Formula & Symmetry & System & Functional & Remark & Result \\
\hline
HfMoS$_{6}$Sn & P3m1 & pressure: 2 GPa & r2SCAN+rVV10 & - & density of states within about 0.2 eV of the Fermi level 0.185 states/eV per atom \\
SrCu2O2 & I41/amd & +2% biaxial strain in the (100) plane, other dimensions held & HLE16 & - & hole mass (harmonic mean over directions) 1.483 m_e \\
Ag$_{2}$Fe$_{2}$Se$_{6}$Ti & P$\bar{3}$1m & - & PBEsol & - & density 6.714 g/cm³; mean distance to the nearest neighbour 2.485 Å; lattice constant a 5.856 Å; lattice constant c 7.071 Å; mean distance from the Fe site to its 6 nearest neighbours 2.398 Å \\
NbS (niobium(II) sulfide) & P$\bar{6}$m2 & (0001) in-plane biaxial strain of +2.25%, no out-of-plane cell relaxation & optB88-vdW & - & density of states within about 0.2 eV of the Fermi level 0.705 states/eV per atom; mean Fermi velocity 5.054 10⁵ m/s; energy relative to the unstrained cell 18.54 meV/atom; mean in-plane stress, positive in tension 7.607 GPa \\
Au$_{4}$Ge & I4/m & - & HISS+SOC & - & calculated band gap 0.00 eV \\
Ca3Sc2O6 & I4/mmm & - & r2SCAN & - & volume 13.7 Å³/atom \\
As$_{2}$Ba$_{3}$BiNa$_{3}$ & P$\bar{6}$2m & - & LDA & doubtful: it includes the strain energy of another functional's geometry & formation energy -0.95 eV/atom \\
ordered In$_{0.75}$Al$_{0.25}$Sb & R$\bar{3}$m & - & HSE06 & - & density of states within about 0.2 eV of the Fermi level 0.463 states/eV per atom \\
InLuGe2O7 & C2/m & - & revPBE0 & - & calculated smallest direct gap 5.522 eV; median energy of the optical transitions 12.38 eV \\
AlInS$_{6}$W & P$\bar{3}$1c & - & PET-MAD-S 1.6 (machine-learned potential) & - & shear modulus (Hill average) 33.65 GPa; Young's modulus (Hill average) 88.99 GPa; elastic constant C11 153.7 GPa; elastic constant C12 67.32 GPa; elastic constant C13 54.19 GPa; elastic constant C33 108.6 GPa \\
AlPd$_{7}$ & I4/mmm & - & GFN1-xTB (tight binding) & - & bulk modulus 136 GPa \\
B$_{2}$CaF$_{2}$O$_{3}$ & P31m & constrained to the SrB$_{2}$O$_{3}$F$_{2}$ lattice & EV93 & doubtful & electron effective mass 4.04 m_e \\
In$_{2}$O$_{5}$Sn$_{2}$ & P$\bar{3}$m1 & - & r2SCAN+rVV10 & - & volume 14.5 Å³/atom \\
Cs2NaVClF5 & I4mm & spins alternating (110) planes & PBEsol & - & largest spin moment on one atom 1.778 μB; energy relative to the ferromagnetic start -0.21 meV per V atom \\
NiO$_{4}$V & P2/c & pressure: 3 GPa & PBEsol & - & density of states within about 0.4 eV of the Fermi level 0.443 states/eV per atom; spin polarisation near the Fermi level 32.17 %; largest spin moment on one atom 0.564 μB \\
C$_{18}$H$_{10}$F$_{3}$NO$_{6}$S$_{4}$ & P$\bar{1}$ & pressure: 2 GPa & PBE0 & - & calculated smallest direct gap 2.400 eV \\
Ag$_{2}$CaS$_{2}$ & P$\bar{3}$m1 & - & TASK & - & hole mass (harmonic mean over directions) 0.586 m_e; median energy of the optical transitions 6.743 eV \\
TaRu2Al5 & I4/mmm & - & AM05 & doubtful: it includes the strain energy of another functional's geometry & formation energy -0.40 eV/atom \\
Ni3Au & P63/mmc & - & PBEsol & - & elastic constant C13 146.4 GPa; elastic constant C33 332.1 GPa; elastic constant C44 46.20 GPa; largest spin moment on one atom 0.516 μB; Poisson's ratio (Hill average) 0.372; longitudinal speed of sound in a polycrystal 4.725 km/s \\
ordered Hf$_{0.5}$Zr$_{0.5}$S$_{0.5}$Te$_{0.5}$Se & Pm & ε$_{biax}$ = -0.75% in the (100) plane & r2SCAN+D3(BJ) & - & volume 26.0 Å³/atom \\
O$_{12}$ReU$_{3}$ & Im$\bar{3}$m & - & HSE06 & doubtful & density of states within about 0.4 eV of the Fermi level 0.209 states/eV per atom; spin polarisation near the Fermi level 86.92 % \\
Cu$_{7}$Ni$_{5}$ & Cmmm & - & PBEsol & - & density of states within about 0.4 eV of the Fermi level 0.947 states/eV per atom; spin polarisation near the Fermi level -20.56 %; shear modulus (Hill average) 75.96 GPa; Young's modulus (Hill average) 201.6 GPa; largest spin moment on one atom 0.278 μB; Poisson's ratio (Hill average) 0.327 \\
ordered Cd$_{2}$PdGa$_{0.5}$Al$_{0.5}$ & P$\bar{6}$m2 & - & mBEEF & - & density of states within about 0.2 eV of the Fermi level 0.213 states/eV per atom \\
ordered Cd$_{0.625}$Hg$_{0.375}$S & P3m1 & P3m1 configuration, 38% heteroatomic pairs & r2SCAN & - & onset of strong absorption (10 per μm) 2.623 eV; reflectance at 589 nm 20.62 %; refractive index at 589 nm 2.610; extinction coefficient at 589 nm 0.347; refractive index at 193 nm 2.495; extinction coefficient at 193 nm 1.128 \\